Ga5InP6 (Pmm2, no. 25) by PET-OMat-S (machine-learned potential) → G_Hill 44.17 GPa, E_Hill 110.0 GPa, Hill-averaged Poisson ratio 0.245, empirically estimated Vickers hardness 6.669 GPa, isotropic aggregate VP 5.627 km/s, transverse elastic wave velocity in the polycrystal 3.268 km/s
HfZrSi (I4/mmm, no. 139) by SCAN → density of electronic states g(E) within roughly 0.2 eV on either side of the Fermi level 0.568 states/eV per atom
PbCa2SrTe4 (P2/m, no. 10) by TASK → directionally averaged hole effective mass (harmonic mean) 0.927 mₑ
Ti6CoPd (Pm-3) by LDA (remark: without LO-TO splitting) → ω_max(Γ) 304 cm⁻¹
CrOF2 (C2/c, no. 15) by AM05 → largest local magnetic moment (spin contribution) 1.959 μB
VY2AsO8 (I-4, no. 82) by PBEsol → volume per atom 11.6 A^3/atom
Sr2Cu2Cr2TeS5 (Pm) by HSE06 → largest local magnetic moment (spin contribution) 3.117 μB
SnGeO4 (Cmmm, no. 65), (100) biaxial strain, ε = -1.2% by r²SCAN → directionally averaged hole effective mass (harmonic mean) 1.336 mₑ, energy difference ΔE with respect to the unstrained lattice 5.824 meV atom⁻¹, half-trace of the in-plane stress tensor (compression negative) -6.902 GPa
Al2NiRu2 (I4mm, no. 107), uniaxially strained by +1.2% along [001] by PBEsol → theoretical energy gap 0.00 eV
C4H3P3 (Pc, no. 7) by r2SCAN+D4 → formation energy 0.38 eV atom⁻¹
RuScBa2O6 (Fm-3m, no. 225) by PBEsol+DMFT (remark: not the ground state) → largest paramagnetic-state d-shell local moment at long times 2.316 μB, largest instantaneous d-shell moment m_inst 2.638 μB
Ag2Zn2AlGaSe6 (P1) by HSE06 → volume per atom 24.4 A^3/atom